Calculated properties

| Formula | Space group | Case | Theory | Result |
|---|---|---|---|---|
| orthorhombic TaOTe | Pmn21, no. 31 | - | WC | near-Fermi-level density of states (DOS, window half-width ≈ 0.2 eV) 0.602 states/eV per atom |
| tetragonal Ga3PtY | I-4m2, no. 119 | - | DFT (PBEsol) | D_calc 9.224 g cm⁻³; mean NN distance 2.588 Å; cell length a 4.047 Å; c-axis length 10.84 Å; average distance from the Y site to its 16 nearest neighbors 3.242 Å |
| VMoSi2 | Pmmm | - | DFT-LDA | ΔEf -0.2 eV per atom |
| monoclinic Al4Cu3NiTi4 | Pm, no. 6 | - | DFT (PBE) | near-Fermi-level density of states (DOS, window half-width ≈ 0.4 eV) 0.836 states/eV per atom; spin polarization around the Fermi energy 3.14 %; largest on-site spin moment 0.819 Bohr magnetons |
| cubic cesium thallium trichloride | Fm-3m, no. 225 | -3% equibiaxial strain in (001) | r2SCAN meta-GGA | mh* (harmonic average over directions) 0.527 mₑ; E_strain 11.22 meV/atom; ⟨σ∥⟩ (tension positive) -1.723 GPa |
| orthorhombic TiHfSr2O6 | Amm2, no. 38 | -2% [010] uniaxial strain | DFT (PBE) | cell volume per atom 13 Å³/atom |
| orthorhombic GeWO5 | Pmma, no. 51 | +0.5% [100] uniaxial strain | MACE-MPA-0 (machine-learned potential) | cell volume per atom 11 Å³/atom |
| RuIrCo | P3m1 | +2% uniaxial strain along [11-20] | PET-OMat-S (machine-learned potential) | E_strain 6.563 meV/atom; applied uniaxial stress (σ > 0 for tension) 7.760 GPa |
| CdSiN2 | P3m1 | - | optB88-vdW | ΔEf -0.2 eV per atom |
| CdSnSe2 | - | 2D sheet | DFT (PBEsol) | calculated electronic band gap 1.4 eV |
| orthorhombic Cu5CoPdMn | Pmm2, no. 25 | - | DFT (PBEsol) | ΔEf 0.1 eV per atom |
| monoclinic ordered Mg0.375Zn0.625S | Pm, no. 6 | - | r2SCAN meta-GGA | cell length a 6.727 Å; b lattice parameter 3.876 Å; c-axis length 12.68 Å; D_calc 3.297 g cm⁻³; mean NN distance 2.352 Å; ∠(a, c) of the conventional cell 90.00 degrees |